Computed values

SrAl2HfO6 [P4/mmm] was studied in r²SCAN+rVV10, where its mh* (harmonic average over directions) equals 1.736 mₑ, its arithmetic mean of the Voigt and Reuss shear moduli equals 151.2 GPa, its VRH-averaged elastic modulus E equals 369.1 GPa, its C11 equals 394.9 GPa and its C12 equals 152.7 GPa.
Ba2BiTaO6 [Amm2] was studied in r²SCAN+rVV10 (remark: doubtful), where its mh* (harmonic average over directions) equals 0.295 mₑ.
Within vdW-DF2, Cu₂GaAlS₄ [I4̄, no. 82] (+2.25% biaxial strain parallel to (001), zero out-of-plane strain) is found to have a mh* (harmonic average over directions) of 0.500 mₑ, a ΔE vs. the undeformed cell of 8.670 meV per atom and a mean in-plane stress (negative in compression) of 2.771 GPa.
Within DFT-PBEsol, GaAl2PAs2 [Cm] is found to have a mh* (harmonic average over directions) of 0.224 mₑ, an arithmetic mean of the Voigt and Reuss shear moduli of 42.85 GPa, a VRH-averaged elastic modulus E of 108.3 GPa, a Poisson's ratio (Hill) of 0.263 and a Vickers hardness predicted by an empirical model of 6.471 GPa.
Within DFT-PBE, LiGaS₂ (lithium thiogallate) [P3m1, no. 156] (remark: doubtful) is found to have a mh* (harmonic average over directions) of 0.897 mₑ.
Within DFT-PBEsol, CsPbIF₂ [P4/mmm, no. 123] is found to have a mh* (harmonic average over directions) of 0.262 mₑ.
Within DFT-PBE, SiGe [I-4m2] (-2.4% biaxial strain in the (001) plane) is found to have a mh* (harmonic average over directions) of 0.133 mₑ, a ΔE vs. the undeformed cell of 11.67 meV per atom and a mean in-plane stress (negative in compression) of -3.570 GPa.
WMoS₄ [P6̄m2, no. 187] (+5.4% shear, axes [11̄00] and [0001]) was studied in GFN1-xTB (tight binding) (remark: doubtful: it relaxed to a cell whose proportions differ from the given one's by over 8%), where its mh* (harmonic average over directions) equals 0.710 mₑ, its ΔE vs. the undeformed cell equals 1.261 meV per atom and its shear component of the stress tensor equals 0.332 GPa.
Within DFT-PBE, α-Sr3P2O8 [R-3m] (-0.8% biaxial strain in the (0001) plane) is found to have a mh* (harmonic average over directions) of 1.988 mₑ, a ΔE vs. the undeformed cell of 1.040 meV per atom and a mean in-plane stress (negative in compression) of -1.616 GPa.
HfZr₂TiS₈ [P4̄m2, no. 115] was studied in DFT-PBE, where its mh* (harmonic average over directions) equals 0.301 mₑ.
Ca₂BiTaO₆ [Pmm2, no. 25] was studied in DFT-PBEsol (remark: doubtful), where its mh* (harmonic average over directions) equals 1.220 mₑ.
As3N5 [Imm2] (+2.4% biaxial strain in the (100) plane, other dimensions held) was studied in DFT-PBEsol, where its mh* (harmonic average over directions) equals 1.407 mₑ, its ΔE vs. the undeformed cell equals 5.217 meV per atom and its mean in-plane stress (negative in compression) equals 3.101 GPa.
CsMgBr₃ (cesium magnesium bromide) [P6₃/mmc, no. 194] (lattice fixed to that of CsCdBr₃) was studied in PBE+D3(BJ), where its mh* (harmonic average over directions) equals 1.520 mₑ.
Within PBE+D3(BJ), AlP [R-3m] (remark: doubtful) is found to have a mh* (harmonic average over directions) of 0.322 mₑ.
Within rSCAN, Pb2ZrHfO6 [Pmm2] (-2% biaxial strain in the (001) plane) (remark: doubtful) is found to have a mh* (harmonic average over directions) of 0.558 mₑ.
KLi₆BiO₆ [R3̄m, no. 166] (+0.5% axial strain in the [11̄00] direction) was studied in DFT-PBEsol, where its mh* (harmonic average over directions) equals 1.693 mₑ.
Within DFT-PBE, AlBP₂ [P3m1, no. 156] is found to have a mh* (harmonic average over directions) of 0.434 mₑ.
SnMoO₅ [Pmn2₁, no. 31] was studied in SCAN, where its mh* (harmonic average over directions) equals 2.989 mₑ.
Within GFN1-xTB (tight binding), HfSi₃C₄ [P3m1, no. 156] (remark: doubtful) is found to have a mh* (harmonic average over directions) of 2.358 mₑ.
SrIn2P2 [P63/mmc] was studied in DFT-PBEsol (remark: doubtful: the gap is so narrow that the bands may be inverted), where its mh* (harmonic average over directions) equals 0.080 mₑ.
Within PW91, ScAlN2 [R3m] (remark: doubtful) is found to have a mh* (harmonic average over directions) of 2.276 mₑ.
B₄N₃P [Amm2, no. 38] was studied in r²SCAN+rVV10 (remark: doubtful), where its mh* (harmonic average over directions) equals 0.448 mₑ.
ZrWO5 [Pm] (+2% biaxial strain in the (001) plane) was studied in rev-vdW-DF2, where its mh* (harmonic average over directions) equals 1.965 mₑ, its ΔE vs. the undeformed cell equals 9.819 meV per atom and its mean in-plane stress (negative in compression) equals 5.518 GPa.
Within DFT-PBE, InGa₅N₆ [Cm, no. 8] is found to have a mh* (harmonic average over directions) of 0.365 mₑ.